DFT results

formula & symmetry & system & method & remark & result \\
\hline
magnesium yttrium copper silicide (Mg3Y3CuSi2) & P-62m & neutral copper antisite on the yttrium site, 27-atom cell, μ_i = μ_i(pure element) & r2SCAN+SOC & doubtful: it includes the strain energy of another functional's geometry & formation energy 2.91 eV \\
silver lead iodide (AgPbI3) & Cmc21 & - & r2SCAN+D3(BJ) & - & volume 39.7 Å³/atom \\
BaMgAgGa intermetallic & R3m & - & PBEsol & - & volume 27.4 Å³/atom \\
TaAgSe2S & Cmc21 & - & r²SCAN & - & volume 20.5 Å³/atom \\
Sn2HgBi2 intermetallic & P-1 & (1 0 0) face, 4.4 Å thin film & LDA & doubtful & work function 4.16 eV \\
Ag4Zn2Ga5 intermetallic & C2/m & (0 0 1) face, 12.6 Å thin film & r2SCAN+SOC & doubtful: it includes the strain energy of another functional's geometry & surface energy 0.90 J/m2 \\
CaAg3In intermetallic & I4mm & (1 0 0) face, 10.3 Å thin film & HSE06 & - & density of states within about 0.2 eV of the Fermi level 0.427 states/eV per atom \\
Pt2Si & P-62m & Cr substituting for Si (site 1 of 2), 16.7% Cr & BEEF-vdW & doubtful: it relaxed to a cell whose proportions differ from the given one's by over 8% & density of states within about 0.4 eV of the Fermi level 0.508 states/eV per atom; spin polarisation near the Fermi level 42.52 %; net spin moment of the cell 2.944 μB; largest spin moment on one atom 2.830 μB \\
magnesium chromium fluoride (MgCrF6) & P312 & (11-20) face, 7.2 Å thin film & r²SCAN & - & magnetic moment 0.25 μB/atom \\
InSbS & Cm & two-dimensional crystal, 1L & SevenNet-l3i5+D3(BJ) (machine-learned potential) & - & formation energy -0.16 eV/atom \\
karrooite (magnesium dititanate) & Cmcm & copper at the titanium position, x_Cu = 8.33% & r²SCAN & - & lattice constant a 3.748 Å; lattice constant b 9.704 Å; lattice constant c 9.954 Å; mean distance from the doped site to its 6 nearest neighbours 1.941 Å; change in volume per atom -0.310 % \\
HoCuPb & P63mc & - & MACE-MPA-0 (machine-learned potential) & - & formation energy -0.39 eV/atom \\
Ti5Ru4Pd intermetallic & P4/mmm & (1 1 0) face, 8.7 Å thin film & r²SCAN & - & work function 4.45 eV \\
indium gallium phosphide (In3Ga2P5) & C2 & (1 0 0) face, 4.5 Å thin film & LDA & - & ionization potential 4.58 eV \\
Zn3Sr3Si2Ge & R32 & - & r2SCAN+D3(BJ) & doubtful: it includes the strain energy of another functional's geometry & energy of mixing from SrZnSi and SrZnGe in the P-6m2 structure -0.350 meV/atom \\
Mg4CuO5 & I4/mmm & Ag substituting for Cu, 1 in 5 & HISS & - & net spin moment of the cell 5 μB; largest spin moment on one atom 0.799 μB \\